DFT results

| Crystal | Symmetry | Case | Functional | Calculated band-gap energy [eV] | measured |
|---|---|---|---|---|---|
| SiSn | Pmna | - | TM | 0.0 | - |
| Be1 Te2 Zn1 | Pmc2_1, #26 | - | MN12-L | 1.8 | - |
| Ag2 Cu2 Mg1 Sc1 | Imm2, #44 | - | HSE06 | 0.0 | - |
| Li2 Se3 Si1 | Cc, #9 | - | HSE06 | 3.6 | - |
| In1 Ti2 W1 | P4/mmm, #123 | - | PBEsol+DMFT | 0.0 | - |
| O3 Sb2 | P2_1/c, #14 | - | HSEsol | 3.3 | O3 Sb2 (phase not stated): band gap 4.2 eV |
| O16 Sc7 Sr4 Y1 | Pm, #6 | at 2 GPa | r²SCAN+D3(BJ)-ATM | 4.0 | - |
| Mg1 Te1 | R-3m, #166 | biaxially strained by +0.5% in the (0001) plane | HSE06+D3(BJ) | 2.4 | unstrained Mg1 Te1 (phase not stated): band gap 3.5 eV (approximate) |
| Al2 As5 Ga1 In2 | R3m, #160 | at 1 GPa | HSE06 | 1.1 | - |
| Mg1 O6 Sr5 | C2/m, #12 | - | PBEsol0 | 5.5 | - |
| Cu1 F6 Ge1 | P-1, #2 | - | GW (G0W0@HSE06) | 8.6 | - |
| Pb1 Se1 Sr4 Te4 | Cm, #8 | - | HSE06 | 2.4 | - |